At the DFT (r2SCAN) level, M-NdNbO₄ shows a G of 49 GPa and a modulus of elasticity in tension of 130 GPa.
At the DFT (r2SCAN) level, Pr3Pt8Ga3 in C2/m shows a G of 38 GPa and a modulus of elasticity in tension of 104 GPa.
According to r2SCAN+U+rVV10, K₂TiF₆ in No. 164 has a G of 20 GPa and a modulus of elasticity in tension of 52 GPa.
According to DFT (r2SCAN), Ta₂NbC₃ in No. 71 has a G of 227 GPa and a modulus of elasticity in tension of 555 GPa.
At the DFT (r2SCAN) level, Tm3GaN in Pm-3m shows a G of 80 GPa and a modulus of elasticity in tension of 191 GPa.
According to DFT (PBEsol), Ti3Pd2 in P4/mmm has a G of 56 GPa and a modulus of elasticity in tension of 150 GPa.
According to DFT (r2SCAN), Zr₃TcPd₂ in No. 123 has a G of 47 GPa and a modulus of elasticity in tension of 129 GPa.
According to DFT (r2SCAN), Sr₅Si₂N₆ in No. 15 has a G of 42 GPa and a modulus of elasticity in tension of 108 GPa.
According to r2SCAN+U, NiGaMo₂O₈ in No. 1 has a G of 73 GPa and a modulus of elasticity in tension of 192 GPa.
According to DFT (r2SCAN), Sc₄SiTe₃ in No. 13 has a G of 41 GPa and a modulus of elasticity in tension of 101 GPa.
According to DFT (r2SCAN), ErFe₆Sn₄Ge₂ in No. 191 has a G of 67 GPa and a modulus of elasticity in tension of 167 GPa.
According to DFT (r2SCAN), Pd₅TlAs in No. 123 has a G of 52 GPa and a modulus of elasticity in tension of 141 GPa.
As measured, GaSb (sphalerite, F-43m) has a Young's modulus of 76 GPa. As measured, GaSb (zincblende, F-43m) has a shear modulus of 35.4 GPa (isotropic polycrystal average). At the DFT (r2SCAN) level, 2H-GaSb shows a G of 35 GPa and a modulus of elasticity in tension of 85 GPa.
At the DFT (PBEsol) level, W₃P in No. 121 shows a G of 118 GPa and a modulus of elasticity in tension of 315 GPa.
At the r2SCAN+U level, Magnéli phase V₆O₁₁ shows a G of 97 GPa and a modulus of elasticity in tension of 251 GPa.
At the r2SCAN+rVV10 level, La₂ScSi₂ in No. 127 shows a G of 49 GPa and a modulus of elasticity in tension of 120 GPa.
At the r2SCAN+U level, MgGaCrO4 in P4122 shows a G of 100 GPa and a modulus of elasticity in tension of 256 GPa.
At the DFT (r2SCAN) level, LiAgGa in No. 187 shows a G of 26 GPa and a modulus of elasticity in tension of 68 GPa.
According to DFT (r2SCAN), Mg2In2Se5 in P-3m1 has a G of 15 GPa and a modulus of elasticity in tension of 37 GPa.
At the DFT (r2SCAN) level, Zn₃In₂F₈ in No. 166 shows a G of 8 GPa and a modulus of elasticity in tension of 21 GPa.
At the DFT (r2SCAN) level, Nb₃SiC in No. 63 shows a G of 124 GPa and a modulus of elasticity in tension of 316 GPa.
According to DFT (r2SCAN), double perovskite Ba₂ScTaO₆ in No. 225 has a G of 103 GPa and a modulus of elasticity in tension of 255 GPa.
At the DFT (r2SCAN) level, MgAs₂O₆ in No. 162 shows a G of 91 GPa and a modulus of elasticity in tension of 227 GPa.
At the DFT (r2SCAN) level, Sr₃GeO₅ in No. 108 shows a G of 51 GPa and a modulus of elasticity in tension of 127 GPa.